Simulation summary

- gas-phase ligand exchange RhCp(CO)2 + AlH3 → RhH(CO)2 + AlH2Cp: ωB97M-V//ωB97X-D3(BJ) (remark: not checked against measurements; the saddle lies below the separated products; part of the path wasn't followed, so the barrier may be higher) enthalpy of activation at 298 K (singlet pathway, from separated reactants) -0.4 kJ/mol
- gas-phase reaction BH2(NHMe) → BH + MeNH2: CCSD(T)//PBE0-D3(BJ) (remark: not checked against measurements; the saddle lies below the separated products) one-step activation enthalpy at 298 K 443.0 kJ/mol
- the gas-phase reaction SiCl3(NHMe) → SiHCl3 + HN=CH2: ωB97M-V//PBE0-D3(BJ) in PySCF (remark: not checked against measurements) one-step activation enthalpy at 298 K 334.3 kJ/mol
- gas-phase reaction Zn(vinyl)Cl → ZnHCl + C2H2: PBE0-D3(BJ) (remark: not checked against measurements) one-step activation enthalpy at 298 K 258.4 kJ/mol, ΔS‡ (298 K, 1 bar), one step 0 J/(mol K)